DFT results

Crystal  Space group  System  Method  Electron effective mass [m_e]
Zn2MgO3  P3m1, no. 156  uniaxial [1-100] strain of -3%  PBEsol  0.22